Calculated properties

We ran PBE0 on Cu2InGaO4 (space group P-6m2) (-0.75% uniaxial strain along [0001]) and found that its computed band-gap energy is 2.42 eV. When orthorhombic strontium hafnium zirconium oxide Sr2HfZrO6 (space group Pmm2, #25) (external pressure of 12 GPa) is calculated with PET-OMat-S (machine-learned potential), the volume per atom is 13.4 Å³ per atom. When cubic BiAlO3 is calculated with vdW-DF (remark: doubtful), the harmonic average of the effective mass of holes over crystal directions is 1.402 m_0. When a nanosheet of Ge2SSe (biaxial in-plane strain ε = +2%) is calculated with HSE, the CBM depth below vacuum is 3.19 eV. When tetragonal titanium vanadium silicide TiV4Si3 (space group I4/mcm, #140) (-3% isotropic strain within the (001) plane) is calculated with r²SCAN, the E(ε) − E(0) is 34.28 meV/atom and the average in-plane stress (tensile positive) is -13.71 GPa. When cadmium thiogallate (Ga2CdS4) is calculated with GGA-PBEsol, the lowest Γ-point phonon frequency excluding acoustic modes (imaginary reported as negative) is 81.34 1/cm, the mean high-frequency relative permittivity is 6.099, the directionally averaged long-wavelength refractive index is 2.470 and the birefringence n_∥ − n_⊥ relative to the optic axis is -0.001. Experiment gives Ga2CdS4 (I-4) an electronic permittivity of 6.2 (along c, 300 K) and a refractive index of 2.3 (single crystal, at 500 nm, in the basal plane). When orthorhombic Ti-Co-Ir-Al compound TiCoIrAl (space group Pmmm, #47) (-2% isotropic strain within the (010) plane) is calculated with GGA-PBE (remark: doubtful), the E(ε) − E(0) is 12.83 meV/atom. When rhombohedral iridium nickel silicide IrNi3Si4 (space group R3, #146) is calculated with PET-OMat-S (machine-learned potential), the lowest Γ-point phonon frequency excluding acoustic modes (imaginary reported as negative) is 109.6 1/cm. When hexagonal titanium cobalt germanide TiCo6Ge6 (space group P6/mmm, #191) (-4.5% isotropic strain within the (0001) plane) is calculated with LDA, the volume per atom is 11.5 Å³ per atom. We ran GGA-PBEsol on wurtzite GaN (space group P63mc) (+2.4% biaxial strain in the (11-20) plane) and found that its computed band-gap energy is 1.48 eV. Experimentally, unstrained GaN (P63mc) has a band gap of 3.5 eV (bulk). When HfMoO5 (space group Pm) is calculated with r²SCAN (remark: doubtful), the electron band mass is 0.78 m_0. We ran r²SCAN on monoclinic lithium manganese gallium oxide Li4Mn3GaO8 (space group C2, #5) and found that its total magnetic moment per atom is 0.25 μB per atom. When VFeSb (space group F-43m) (on the lattice of NbFeSb) is calculated with LDA (VWN) (remark: doubtful: the gap is so narrow that the bands may be inverted), the harmonic average of the effective mass of holes over crystal directions is 1.149 m_0. When cubic indium germanide In3Ge (space group Fm-3m, #225) is calculated with PW91, the mean Fermi velocity ⟨v_F⟩ is 12.06 10⁵ m/s. We ran SCAN on cubic GeSi7 (space group P-43m, #215) (-2.25% isotropic strain within the (001) plane) and found that its E(ε) − E(0) is 12.48 meV/atom and its average in-plane stress (tensile positive) is -4.433 GPa. When Rb4PtPdC4 (space group P-3m1) (-1.5% biaxial strain in the (0001) plane) is calculated with GGA-PBEsol, the perpendicular strain ε_⊥ along the (0001) normal is 0.110 %. When graphite (C) (space group P63/mmc, #194) (+3% isotropic strain within the (0001) plane) is calculated with rVV10 (remark: without LO-TO splitting), the top zone-centre optical mode is 1357 1/cm. In the lab, unstrained C (graphite, P63/mmc) shows a highest zone-centre phonon of 1588 cm⁻¹ (E2u intralayer mode, IR active, infrared reflectance). We ran GGA-PBE on monoclinic niobium vanadium oxide NbVO5 (space group Cc, #9) (+3% [001] uniaxial strain) and found that its volume per atom is 11.9 Å³ per atom. When tetragonal cesium manganese iron oxide Cs5Mn2FeO6 (space group I-42d, #122) is calculated with r²SCAN, the maximum local spin moment is 4.210 Bohr magnetons. When trigonal Ga2In2SSe3 (space group P3m1, #156) (-1% isotropic strain within the (0001) plane) is calculated with HSE06@PBE, the computed band-gap energy is 1.33 eV. When tetragonal strontium hafnium zirconium oxide Sr3HfZr2O9 (space group P4/mmm, #123) is calculated with GGA-PBE, the heat of formation is -3.31 eV/atom. We ran MACE-MPA-0 (machine-learned potential) on orthorhombic Ti3TaSi3Ge (space group Pmm2, #25) and found that its volume per atom is 15.3 Å³ per atom. When alpha-TiO (space group C2/m, #12) is calculated with GGA-PBEsol, the minimum Ti–neighbor distance d_min is 1.971 Å. We ran r²SCAN on marcasite-type OsP2 (+2% strain along the [100] axis, no transverse cell relaxation) and found that its lowest Γ-point phonon frequency excluding acoustic modes (imaginary reported as negative) is 151.3 1/cm. We ran PET-OMAD-S (machine-learned potential) on orthorhombic In3AsSb2 (space group Imm2, #44) and found that its lowest Γ-point phonon frequency excluding acoustic modes (imaginary reported as negative) is 43.08 1/cm. When tetragonal ScSi2NbO8 (space group I-4m2, #119) is calculated with GGA-PBE, the electron band mass is 2.02 m_0. When Sc2CaS4 (space group Fd-3m) is calculated with GGA-PBEsol, the computed lowest direct band-gap energy E_dir is 1.874 eV. When trigonal Mo2Nb2SSe7 (space group P3m1, #156) is calculated with GFN1-xTB (tight binding), the volume per atom is 18.5 Å³ per atom. We ran GW (G0W0@PBE) on tetragonal ZrHfN2F2 (space group P-4m2, #115) and found that its computed lowest direct band-gap energy E_dir is 4.978 eV. When FeOCl-type TiNBr is calculated with vdW-DF-C09 (remark: without LO-TO splitting), the top zone-centre optical mode is 657 1/cm. When tetragonal cobalt nickel silicide CoNiSi4 (space group P4/mmm, #123) is calculated with GFN1-xTB (tight binding), the volume per atom is 14.2 Å³ per atom. When tetragonal tungsten selenide WSe3 (space group P4/ncc, #130) is calculated with r²SCAN, the electron band mass is 0.72 m_0.